Computed values

| crystal | symmetry | functional | E_form [eV/atom] |
|---|---|---|---|
| ordered Si₀.₅Ge₀.₂₅Sn₀.₂₅ | R3m | DFT (PBE) | 0.13 |